DFT results

tetragonal Co2 Mn1 Sb2 Ta1 in I-42d, tetragonal / the study of a magnetic slab (r2SCAN) / surface moment enhancement Δm of the element with the largest magnetic moment 0.06 Bohr magnetons